DFT results

DFT-PBEsol predicts that YInN$_{2}$ (#166) (on the lattice of ScInN2) has an electron band mass of 0.53 m0.
DFT (LDA) gives GeSi$_{5}$C$_{6}$ (#156) an electron band mass of 0.47 m0.
PBE+D3(BJ) predicts that SiZr$_{2}$GeO$_{8}$ (#25) (at 0.5 GPa) has an electron band mass of 0.36 m0.
DFT-PBEsol gives CdZnSiO$_{4}$ (#74) an electron band mass of 0.28 m0.
DFT-r2SCAN predicts that Y$_{4}$AsO$_{4}$Cl (#10) (+0.5% uniaxial strain along [010]) has an electron band mass of 0.71 m0.
DFT (LDA) predicts that CaFCl (#129) (+0.75% biaxial strain in the (001) plane) has an electron band mass of 0.59 m0.
rev-vdW-DF2 gives W$_{2}$Mo$_{2}$S$_{7}$Se (#6) (remark: doubtful: the k-points may have missed a band edge, or a crossing of bands) an electron band mass of 0.60 m0.
DFT-PBEsol gives Cd$_{4}$SeTe$_{3}$ (#156) an electron band mass of 0.05 m0.